Simulation summary

- a-InGaZnO₄ obtained at a quenching rate of 270 K ps⁻¹, In atom (neighbours O at 2.16, 2.20, 2.21, 2.28 and 2.47 Å; H at 1.73 Å; nearest metal Zn at 2.81 Å; 1.73 Å from the defect) at an O vacancy holding two H (charge 0; as two H on metals; the missing O was bonded to 1 In, 1 Ga and 2 Zn; nearest metals Ga at 1.9 Å, Zn at 2.1 Å, Zn at 3.1 Å, In at 3.3 Å and In at 3.4 Å): r2SCAN ΔSCF (remark: not checked against measurements; a learned potential made the glass; includes a lasting rearrangement of the glass) XPS chemical shift ΔEb of the In 3d level relative to its mean in the defect-free film -0.14 eV